Calculated properties

Q: What does HSE06 hybrid DFT give for GaCoFeTi (space group F-43m, no. 216)?
A: The min. optical phonon freq. at Γ (imag. as negative) is 249.2 cm^-1.

Task: estimate the MACE-MPA-0+D3(BJ) (machine-learned potential) result for barium indate (space group P21/c, no. 14) (same cell size and shape as Ba2Bi2O5).
Answer: min. optical phonon freq. at Γ (imag. as negative) -94.31 cm^-1

Q: What does PET-MAD-S 1.6 (machine-learned potential) give for CuLaO2 (space group P63/mmc, no. 194)?
A: The min. optical phonon freq. at Γ (imag. as negative) is 31.82 cm^-1, the lattice thermal conductivity (κxx + κyy + κzz)/3 at 300 K is 12.42 W m-1 K-1, the basal-plane (⊥ c) lattice thermal conductivity at T = 300 K is 10.99 W m-1 K-1, the c-axis component of the lattice thermal conductivity tensor at 300 K is 15.27 W m-1 K-1 and the isotropic average of the lattice thermal conductivity tensor at 300 K in the absence of isotopic disorder is 12.46 W m-1 K-1.

Q: What does MACE-MPA-0 (machine-learned potential) give for Zr2Ti2N3 (space group C2/m, no. 12)?
A: The min. optical phonon freq. at Γ (imag. as negative) is 129.0 cm^-1.

Q: What does r2SCAN meta-GGA give for Cr7Ge (space group Pm-3, no. 200)?
A: The min. optical phonon freq. at Γ (imag. as negative) is 163.2 cm^-1.

Task: estimate the PET-OMat-S+D3(BJ) (machine-learned potential) result for Cd2MgCl6 (space group C2/m, no. 12).
Answer: min. optical phonon freq. at Γ (imag. as negative) 38.34 cm^-1

Q: What does HSE06+D3(BJ) give for W2Se3Te (space group P-6m2, no. 187)?
A: The min. optical phonon freq. at Γ (imag. as negative) is 21.96 cm^-1.

Q: What does HSE06 hybrid DFT give for ZnCd3Se3Te (space group Cm, no. 8)?
A: The min. optical phonon freq. at Γ (imag. as negative) is 33.08 cm^-1.

Q: What does DFT (PBEsol) give for Mo2IrZn (space group P4/mmm) (on the lattice of Fe2IrZn)?
A: The min. optical phonon freq. at Γ (imag. as negative) is 132.7 cm^-1.

Q: What does r2SCAN meta-GGA give for Ru5Ta (space group Cmmm, no. 65) (same cell size and shape as TaNi5)?
A: The min. optical phonon freq. at Γ (imag. as negative) is 182.1 cm^-1.

Q: What does r2SCAN meta-GGA give for K6O2S (space group P-31m, no. 162)?
A: The min. optical phonon freq. at Γ (imag. as negative) is 29.49 cm^-1.

Q: What does PET-MAD-S 1.6 (machine-learned potential) give for molybdenum diarsenide (space group C2/m, no. 12) (+6.75% [001]/[010] shear strain)?
A: The min. optical phonon freq. at Γ (imag. as negative) is 127.1 cm^-1.

Task: estimate the DFT-LDA result for β-GaCo ((111) in-plane biaxial strain of +1%).
Answer: min. optical phonon freq. at Γ (imag. as negative) 236.3 cm^-1

Q: What does r2SCAN meta-GGA give for Ga3In5Sb8 (space group R3m, no. 160) (remark: metallic, and in good metals electrons carry most of the heat; the lattice part leaves out scattering by electrons, so may be too high)?
A: The min. optical phonon freq. at Γ (imag. as negative) is 19.84 cm^-1, the lattice thermal conductivity (κxx + κyy + κzz)/3 at 300 K is 10.02 W m-1 K-1, the basal-plane (⊥ c) lattice thermal conductivity at T = 300 K is 10.88 W m-1 K-1, the c-axis component of the lattice thermal conductivity tensor at 300 K is 8.296 W m-1 K-1 and the isotropic average of the lattice thermal conductivity tensor at 300 K in the absence of isotopic disorder is 10.10 W m-1 K-1.

Q: What does DFT (PBEsol) give for Al5P3As2 (space group Imm2) (at 4 GPa)?
A: The min. optical phonon freq. at Γ (imag. as negative) is 74.73 cm^-1, the lattice thermal conductivity (κxx + κyy + κzz)/3 at 300 K is 34.03 W m-1 K-1 and the isotropic average of the lattice thermal conductivity tensor at 300 K in the absence of isotopic disorder is 34.03 W m-1 K-1.

Task: estimate the r2SCAN meta-GGA result for NiPtCoMn (space group Pmmm, no. 47) ((001) in-plane biaxial strain of +1.5%, no out-of-plane cell relaxation).
Answer: min. optical phonon freq. at Γ (imag. as negative) 144.8 cm^-1

Task: estimate the DFT (PBEsol) result for Na6S2Se (space group I4/mmm, no. 139).
Answer: min. optical phonon freq. at Γ (imag. as negative) 80.27 cm^-1

Q: What does DFT (PBEsol) give for SnSrN2 (space group I-42d, no. 122)?
A: The min. optical phonon freq. at Γ (imag. as negative) is 113.4 cm^-1.

Task: estimate the r2SCAN meta-GGA result for SnGe7Si4 (space group P1, no. 1).
Answer: min. optical phonon freq. at Γ (imag. as negative) 68.07 cm^-1

Task: estimate the PET-OMAD-S (machine-learned potential) result for CaMgScIn (space group F-43m).
Answer: min. optical phonon freq. at Γ (imag. as negative) 119.7 cm^-1

Q: What does SOGGA give for NaCa2BiO (space group P4/mmm)?
A: The min. optical phonon freq. at Γ (imag. as negative) is 108.0 cm^-1.

Task: estimate the r2SCAN meta-GGA result for Cd3HgTe4 (space group R3m) (at 2 GPa).
Answer: min. optical phonon freq. at Γ (imag. as negative) 17.40 cm^-1

Task: estimate the r2SCAN meta-GGA result for TiRu2 (space group Fd-3m).
Answer: min. optical phonon freq. at Γ (imag. as negative) -68.76 cm^-1

Q: What does r2SCAN meta-GGA give for KRbTe (space group P4/nmm, no. 129)?
A: The min. optical phonon freq. at Γ (imag. as negative) is 41.67 cm^-1, the lattice thermal conductivity (κxx + κyy + κzz)/3 at 300 K is 0.658 W m-1 K-1, the basal-plane (⊥ c) lattice thermal conductivity at T = 300 K is 0.699 W m-1 K-1, the c-axis component of the lattice thermal conductivity tensor at 300 K is 0.576 W m-1 K-1 and the isotropic average of the lattice thermal conductivity tensor at 300 K in the absence of isotopic disorder is 0.662 W m-1 K-1.